Simulation summary

(001)-oriented monoclinic Mg1 Na6 Sn2 surface [C2/m], film 9.2 angstroms in thickness by DFT (LDA) (remark: doubtful: it includes the strain energy of another functional's geometry) => specific surface energy 0.29 J m-2
triclinic Al1 Lu1 Nb2 O8 [P1] by DFT-HSE06 => lattice parameter a 3.856 Å, lattice parameter b 6.645 Å, unit-cell edge length c 6.786 Å
tetragonal Fe7 Mn1 [I4/mmm] by DFT-PBEsol => DOS within ~0.4 eV of EF 1.034 states/eV per atom, spin polarization near the Fermi level 40.51 %, maximum spin magnetic moment on a single atom 2.296 μ_B
tetragonal Pt8 Rh1 [I4/mmm] by DFT (LDA) => DOS within ~0.4 eV of EF 1.608 states/eV per atom
hexagonal In1 Mg2 Ru1 [P6_3/mmc], Sn-for-In substitution (SnIn), substituted fraction x = 1/8 by DFT-PBEsol => substitution energy E_sub -0.47 eV
(010)-oriented monoclinic Co7 Ga3 surface [C2/m], film 6.0 angstroms in thickness by DFT-r2SCAN => E_vac − EF 4.84 eV
(010)-oriented monoclinic Ag1 Ba1 Sb1 Se3 surface [P2_1/m], film 10.6 angstroms in thickness by HISS+SOC => IP 4.97 eV
monoclinic Br1 I1 Li2 [Cm], Cl-for-Br substitution (ClBr) (site 1 of 2), substituted fraction x = 1/12 by r2SCAN+rVV10 (remark: doubtful: it includes the strain energy of another functional's geometry) => substitution energy E_sub -0.39 eV
(110)-oriented cubic Au1 Ca2 Ga1 surface [Fm-3m], film 10.2 angstroms in thickness by DFT-r2SCAN => E_vac − EF 3.15 eV
C15 NbCr2, Cu-for-Nb substitution (CuNb), substituted fraction x = 1/8 by PET-OMAD-S (machine-learned potential) => substitution energy E_sub 1.19 eV
tetragonal Au4 Ga3 In1 Sr2 [P-4m2], neutral Au vacancy (VAu) (site 3 of 3), relative to the pure elements, supercell of 30 atoms by DFT-HSE06 (remark: doubtful: it includes the strain energy of another functional's geometry) => defect formation enthalpy ΔHf 1.41 eV
(110)-oriented tetragonal Hf1 N5 Y4 surface [I4/m], film 10.7 angstroms in thickness by DFT-HSE06 => E_vac − EF 1.78 eV
Ga3 Mn2 Ti1, slab model of the (100) surface, thickness ≈ 8 Å, indexed as {110} in the underlying tetragonal cell, Sn substituted for the outermost Ga by DFT-PBEsol => magnetic moment 0.84 Bohr magnetons per atom
(110)-oriented orthorhombic In1 N4 Sc2 Y1 surface [Imma], film 9.2 angstroms in thickness by SevenNet-l3i5 (machine-learned potential) => specific surface energy 0.85 J m-2
(110)-oriented orthorhombic Al1 Cs1 Se2 surface [Ama2], film 13.8 angstroms in thickness by N12-SX (remark: doubtful: it includes the strain energy of another functional's geometry) => specific surface energy 0.42 J m-2
tetragonal Mo2 Ta1 W3 [P4/mmm] by vdW-DF3-opt1 => calculated band gap 0.00 eV
monoclinic Ba2 Bi2 In2 P1 [C2/m] by BEEF-vdW => DOS within ~0.4 eV of EF 0.321 states/eV per atom
BaRu2O6 [Pbam] by optB86b-vdW (remark: doubtful: it includes the strain energy of another functional's geometry) => enthalpy of formation -1.62 eV/atom
CaScAu4 [P4/mmm], (101) surface, 13.3 Å film by WC => DOS within ~0.2 eV of EF 0.505 states/eV per atom
triclinic Ag1 Al2 Au1 S1 Te3 [P1] by PET-OMAD-S+D3(BJ) (machine-learned potential) => volume 25.5 A^3/atom
CsCl-type YIn, neutral C at an interstitial site (C_i), 32-site supercell, μ_Y at the Y-rich limit by BEEF-vdW (remark: doubtful: it includes the strain energy of another functional's geometry) => defect formation enthalpy ΔHf 0.57 eV
rhombohedral Ga1 Ni6 Zn8 [R-3] by DFT-PBEsol => enthalpy of formation -0.16 eV/atom
orthorhombic Fe1 Ni8 Pd6 Pt1 [Cmmm] by EAM (force field) => vt (polycrystal) 2.145 km s⁻¹, elastic-constant Debye temperature TD 307.5 K
CaYAuSn [F-43m], (110) surface, 12.9 Å film by DFT (LDA) => DOS within ~0.2 eV of EF 0.397 states/eV per atom